Computed values

We ran r2SCAN on HSE06 geometries on the Hf-Mg pair (Hf_{Si}–Mg_{Si}) in β-Si3N4 (charge -1, spin 1/2, about Cs symmetry, nucleus: N with 3 Si at 1.72 to 1.74 Å, 2.73 Å from the atom with the most spin, mean of 2 alike) and found that its ¹⁴N quadrupole coupling constant e²qQ/h is -2.21 MHz and its N↑ − N↓ in the atom's Voronoi cell is 0.020 electrons.

We ran hybrid DFT (HSE06) on Be on Al's site next to a vacancy of N in wurtzite AlN (P63mc) (charge -1, spin 1/2, about Cs symmetry, nucleus: N with 4 Al at 1.87 to 1.92 Å, 3.66 Å from the atom with the most spin, mean of 2 alike) (remark: the sign means little, as η is near 1) and found that its ¹⁴N quadrupole coupling constant e²qQ/h is -0.24 MHz and its EFG asymmetry (Vxx − Vyy)/Vzz is 0.90.

When the Cd-Ga pair (Cd_{Ga}–Ga_{i}) in GaN (charge +1, spin 1/2, about Cs symmetry, nucleus: N with 4 Ga at 1.94 to 1.95 Å, 4.88 Å from the atom with the most spin) is calculated with DD-PBE0 on HSE06 geometries (remark: this charge is never the stable one; the sign means little, as η is near 1), the ¹⁴N quadrupole coupling constant e²qQ/h is 0.19 MHz.

We ran r2SCAN on HSE06 geometries on Si on B's site next to interstitial H in h-BN (P63/mmc) (at the measured lattice, charge +1, spin 1/2, about Cs symmetry, nucleus: N with 1 H at 1.03 Å, 2 B at 1.52 Å and 1 Si at 1.80 Å, 1.8 Å from the atom with the most spin) (remark: this charge is never the stable one) and found that its ¹⁴N quadrupole coupling constant e²qQ/h is 1.88 MHz and its N↑ − N↓ in the atom's Voronoi cell is 0.060 electrons.